DFT results

ordered PtGe0.125Si0.875 [Pm, #6]
functional: r²SCAN
density of states within about 0.4 eV of the Fermi energy: 0.238 states/eV per atom

Mo4AlS8 [F-43m], -0.75% biaxial strain in the (001) plane
functional: LDA
remark: doubtful: the average over energy may be far from the value at the Fermi level itself, and can even change the other way
density of states within about 0.4 eV of the Fermi energy: 0.369 states/eV per atom

Fe5TiO8 [R-3m, #166]
functional: GGA-PBE
remark: not the ground state; doubtful
density of states within about 0.4 eV of the Fermi energy: 0.734 states/eV per atom
spin polarisation near the Fermi level: -73.30 %

Cu2SSe [P3m1]
functional: r2SCAN+D3(BJ)
density of states within about 0.4 eV of the Fermi energy: 0.328 states/eV per atom

ZrCo6Ge3Si3 [P-6m2]
functional: r²SCAN
density of states within about 0.4 eV of the Fermi energy: 0.563 states/eV per atom

WMoP2I2 [Pmc2_1, #26]
functional: LDA
density of states within about 0.4 eV of the Fermi energy: 0.596 states/eV per atom

WTiMo2Te8 [Pmm2, #25]
functional: rev-vdW-DF2
density of states within about 0.4 eV of the Fermi energy: 0.445 states/eV per atom

HfCo3Si4 [Pm, #6]
functional: LDA
density of states within about 0.4 eV of the Fermi energy: 0.476 states/eV per atom

FeCoNi2B4 [Pmm2, #25], Pmm2-ordered, unlike-pair fraction 60%
functional: LDA (VWN)
density of states within about 0.4 eV of the Fermi energy: 0.509 states/eV per atom
spin polarisation near the Fermi level: -8.56 %
largest atomic spin magnetic moment: 0.959 μ_B

LaThW2B8 [Amm2], -1.5% biaxial strain in the (001) plane
functional: r²SCAN
density of states within about 0.4 eV of the Fermi energy: 0.222 states/eV per atom
strain energy per atom: 8.330 meV/atom
half-trace of the in-plane stress tensor (compression negative): -8.131 GPa

T2-Ta5B2Si
functional: vdW-DF
density of states within about 0.4 eV of the Fermi energy: 0.355 states/eV per atom

Y2CoZn4Pb4 [Pmm2, #25], under biaxial strain of -1% in the (010) plane
functional: LDA
density of states within about 0.4 eV of the Fermi energy: 0.500 states/eV per atom